## Au2V (Cmcm, No. 63), uniaxial [100] strain of -4.5%
r2SCAN meta-GGA results
net magnetic moment: 0.00 μB per atom

## CoRuTa (P63/mmc, No. 194)
r2SCAN meta-GGA results
calculated band gap: 0.00 eV

## Ag3P11 (Cm, No. 8), -1.5% isotropic strain within the (001) plane
PBE0 results
calculated band gap: 2.13 eV

## ordered MgHf0.5Zr0.5RhGa (P-4m2, No. 115)
r2SCAN meta-GGA results
lattice constant a: 4.551 Å
lattice constant c: 6.581 Å
density: 8.085 g/cm³
mean distance to the nearest neighbour: 2.794 Å

## AlAs3Ga2 (I-4m2, No. 119), -2.4% isotropic strain within the (001) plane
HSE06@PBE results
calculated smallest direct gap: 1.792 eV

## Ag2BiInSn (C2/m, No. 12)
r2SCAN meta-GGA results
volume: 25.3 Å³ per atom

## Sr3Ca3HfO8 (C2/m), -2% uniaxial strain along [001]
HSE06 hybrid DFT results
calculated band gap: 5.49 eV

## Au7Cu (Cmmm)
r2SCAN meta-GGA results
density of states within about 0.2 eV of the Fermi level: 0.255 states/eV per atom

## BiMoN3 (Ama2, No. 40), uniaxial [100] strain of -1%
HSE06 hybrid DFT results
lattice constant a: 3.724 Å
lattice constant b: 14.44 Å
lattice constant c: 5.731 Å
density: 7.474 g/cm³
mean distance to the nearest neighbour: 1.931 Å
shortest distance from N to its first shell of neighbours: 1.775 Å

## BiGeTe2Zr2 (P-4m2, No. 115)
rev-vdW-DF2 results
lowest optical phonon at the zone centre (negative if imaginary): 64.79 cm⁻¹
reflectance at 589 nm: 50.48 %
refractive index at 589 nm: 4.120
extinction coefficient at 589 nm: 2.658
refractive index at 193 nm: 1.207
extinction coefficient at 193 nm: 2.321

## CrF6 (R-3), -0.75% biaxial strain in the (11-20) plane
rev-vdW-DF2 results
calculated band gap: 1.74 eV

## TaRu2Al6 (Fmmm)
PBEsol+DMFT results
largest lasting moment of a d shell in the paramagnet: 0.093 μB
largest instantaneous moment of a d shell: 1.418 μB
mass enhancement of the quasiparticles: 1.040

## As6Cu6Hf2Ta (P-31m, No. 162), biaxially strained by +3% in the (11-20) plane, cell otherwise fixed
optPBE-vdW results
density of states within about 0.4 eV of the Fermi level: 0.413 states/eV per atom
energy relative to the unstrained cell: 21.57 meV/atom
mean in-plane stress, positive in tension: 6.309 GPa

## S2TeY2 (P-3m1, No. 164)
PET-OMat-S (machine-learned potential) results
elastic constant C44: 33.77 GPa
Poisson's ratio (Hill average): 0.336
longitudinal speed of sound in a polycrystal: 4.375 km/s
transverse speed of sound in a polycrystal: 2.176 km/s
elastic Debye temperature: 243.2 K

## Fe5Sc (P6/mmm, No. 191), shear strain of +4.5% between the [1-100] and [11-20] directions
MS-B86bl results
net magnetic moment: 1.83 μB per atom

## S2Se4V2W (P3m1, No. 156), spins antiparallel between neighbouring (11-20) planes
r2SCAN+D3(BJ) results
remark: doubtful: it includes the strain energy of another functional's geometry
energy relative to the ferromagnetic start: 108.0 meV per V atom

## Co6Pd (C2/m, No. 12)
EAM (force field) results
remark: without LO-TO splitting
highest zone-center phonon frequency: 291 cm⁻¹

## S4Sb3 (P63/m, No. 176)
PET-OMAD-S (machine-learned potential) results
elastic constant C44: 22.66 GPa
Poisson's ratio (Hill average): 0.308
longitudinal speed of sound in a polycrystal: 3.465 km/s
transverse speed of sound in a polycrystal: 1.825 km/s
elastic Debye temperature: 211.5 K

## Se2Te4W3 (P3m1, No. 156), uniaxial [1-100] strain of +1.6%
DFT-LDA results
remark: doubtful: the gap is so narrow that the bands may be inverted
mean electron effective mass: 0.45 electron masses

## BWO (Aea2, No. 41), -2% isotropic strain within the (100) plane
r2SCAN meta-GGA results
remark: doubtful
mean electron effective mass: 1.69 electron masses

## Mo2GaC (R-3m)
r2SCAN meta-GGA results
formation energy: -0.06 eV per atom

## Pd6NiBi (P4/mmm)
HSE06 hybrid DFT results
calculated band gap: 0.00 eV

## C8H8Cl4 (P21/c)
HSE06+D3 results
volume: 12.6 Å³ per atom

## SiY3 (R-3m, No. 166)
WC results
density of states within about 0.2 eV of the Fermi level: 1.736 states/eV per atom
mean Fermi velocity: 1.992 10⁵ m/s